Q: What does DFT (PBEsol) give for Nb2MoRu [Fm-3m]?
A: The ν (Hill average) is 0.308, the longitudinal sound speed in the polycrystalline material is 6.279 km/s, the isotropic aggregate V_S is 3.309 km/s and the elastic-constant Debye temperature T_D is 438.9 K.

Task: estimate the DFT (r2SCAN) result for Tl4MnSnF12 [R-3m].
Answer: max. atomic spin moment m_s 2.771 μB

Q: What does DFT-LDA give for RuIr2Ge [Fm-3m]?
A: The formation energy per atom is 0.39 eV atom⁻¹.

Task: estimate the HSE06+D3 result for CO2 [R-3c] (at 1 GPa).
Answer: optical absorption threshold at 10 per micron 9.843 eV, R at 589 nm 3.684 %, index of refraction at 589 nm 1.475, k at 589 nm 0.000, index of refraction at 193 nm 1.599 and k at 193 nm 0.000
When CO2 (solid, Pa-3) at ambient pressure is measured, the refractive index is 1.41 (at 589 nm).

Q: What does DFT (r2SCAN) give for Ga6NP4As [P3m1]?
A: The volumetric mass density is 4.559 g/cc, the mean nearest-neighbor separation is 2.269 angstrom, the a is 3.785 angstrom, the c-axis length is 18.52 angstrom and the d_avg (Ga site to first-shell neighbours) is 2.317 angstrom.

Q: What does DFT (PBEsol) give for Cu4SiGeTe6 [Cm] (-2.4% biaxial strain parallel to (100))?
A: The electronic DOS in a window of about ±0.4 eV centered on the Fermi energy is 0.234 states/eV per atom, the ΔE vs. the undeformed cell is 10.84 meV/atom and the mean in-plane stress σ_∥ (positive = tensile) is -2.831 GPa.

Task: estimate the DFT-LDA result for CdI2-type hafnium diselenide.
Answer: formation energy per atom -1.37 eV atom⁻¹

Task: estimate the AM05 result for UAsSe [P4/nmm].
Answer: computed energy band gap 0.00 eV
Experimentally, it has a band gap of 0 eV (PbFCl type, metallic, no gap).

Q: What does PBEsol+DMFT give for MnNi2In3 [P4/mmm] (at p = 4.5 GPa)?
A: The maximum long-time d-shell magnetic moment in the paramagnetic phase is 3.026 μB and the maximum instantaneous local moment of a d shell is 3.277 μB.

Task: estimate the DFT (r2SCAN) result for Hf3Co4Ge4 [Immm].
Answer: volume 14.4 Å³/atom

Q: What does r²SCAN-L give for Co3Ni4 [I4/mmm]?
A: The electronic DOS in a window of about ±0.2 eV centered on the Fermi energy is 1.026 states/eV per atom, the spin polarization P close to the Fermi level is -72.64 % and the max. atomic spin moment m_s is 1.740 μB.

Q: What does PET-OMat-S (machine-learned potential) give for magnesium germanium phosphide [Amm2]?
A: The volume is 23.1 Å³/atom.

Task: estimate the TASK result for Ag2TiS3 [Cc].
Answer: computed energy band gap 1.48 eV

Task: estimate the rev-vdW-DF2 result for Hf2Pt2Se7Te [P3m1].
Answer: volumetric mass density 8.335 g/cc, mean nearest-neighbor separation 2.625 angstrom, a 3.788 angstrom, c-axis length 22.88 angstrom and ⟨d_NN⟩ (Hf site, 6-fold coordination) 2.687 angstrom

Task: estimate the hybrid DFT (HSE06) result for C11b Cr2Al (uniaxial strain ε = +2% along [100]).
Answer: electronic DOS in a window of about ±0.2 eV centered on the Fermi energy 0.487 states/eV per atom and mean Fermi velocity ⟨v_F⟩ 4.700 10⁵ m/s

Q: What does hybrid DFT (HSE06) give for CdInGaGeN4 [I-4] (uniaxial strain ε = -1% along [100])?
A: The electron effective mass m* is 0.15 m_e.

Task: estimate the OFR2 result for Bi2FeScO6 [P4/mmm] (remark: doubtful).
Answer: electronic DOS in a window of about ±0.2 eV centered on the Fermi energy 0.490 states/eV per atom and max. atomic spin moment m_s 1.757 μB

Task: estimate the DFT-LDA result for TaPd6Zn [P4/mmm] (at p = 6 GPa) (remark: doubtful).
Answer: electronic DOS in a window of about ±0.2 eV centered on the Fermi energy 0.423 states/eV per atom

Q: What does MACE-MPA-0 (machine-learned potential) give for V3Co4Ge2Si2 [Immm] (remark: without LO-TO splitting)?
A: The highest phonon wavenumber at q = 0 (without LO–TO splitting) is 444 cm⁻¹.

Q: What does PBEsol+DMFT give for ZrTi2Si2 [P4/mbm]?
A: The maximum long-time d-shell magnetic moment in the paramagnetic phase is 0.112 μB, the maximum instantaneous local moment of a d shell is 1.633 μB and the quasiparticle mass renormalization is 1.111.

Q: What does DFT (PBEsol) give for Ba3FeSn2O9 [P-3m1] (at 5 GPa)?
A: The volume is 13.0 Å³/atom.

Q: What does r²SCAN+rVV10 give for Rh2NiAg3 [C2/m]?
A: The volume is 14.8 Å³/atom.

Task: estimate the DFT (r2SCAN) result for CaRuIn [Pnma].
Answer: elastic-constant Debye temperature T_D 232.3 K

Task: estimate the MACE-MPA-0 (machine-learned potential) result for ReNi4Pd2Zn [P-4m2].
Answer: bulk modulus K 187 GPa